{"compound": "cubic La₃Ga₅O₁₂", "space_group": "Ia3̄d", "method": "r²SCAN", "r²SCAN energy gap without spin-orbit interaction [eV]": 3.66}